First-principles data

We ran BEEF-vdW on TaNb2Hg6In3 (Cmmm, orthorhombic) and found that its energy of formation is 0.39 eV/atom.